DFT results

amorphous indium zinc oxide with an atomic In:Zn ratio of 1:3, Zn atom (bonded to 5 O; 3.77 Å from the defect) at an O vacancy (charge 0; the missing O was bonded to 2 In and 2 Zn; nearest metals Zn at 1.6 Å, Zn at 1.8 Å, In at 1.9 Å, In at 2.8 Å and Zn at 2.9 Å) | r2SCAN (remark: not checked against measurements; a learned potential made the glass; with the core hole its sign may differ) | initial-state Zn 1s core-level shift (CLS) from the mean Zn binding energy in the defect-free film: 0.04 eV | ΔE_B(Zn 1s, initial state) with respect to the same site in the defect-free cell: 0.01 eV
amorphous InGaZnO4 quenched at 270 K/ps, Zn atom (bonded to 4 O; 2.40 Å from the defect) at interstitial H (charge -1; as a hydroxyl; nearest metals Zn at 2.4 Å, Ga at 2.4 Å, Ga at 2.5 Å, In at 2.7 Å and Zn at 2.7 Å) | r2SCAN (remark: not checked against measurements; a learned potential made the glass; the structure isn't a minimum in HSE06; it may ionize in a larger cell; metals trap two of the electrons, and in HSE06 such forms are almost never as stable as charge +1; without the cell's charged background, about 0.2 eV higher per unit of positive charge; with the core hole its sign may differ) | initial-state Zn 1s core-level shift (CLS) from the mean Zn binding energy in the defect-free film: -0.22 eV | ΔE_B(Zn 1s, initial state) with respect to the same site in the defect-free cell: 0.26 eV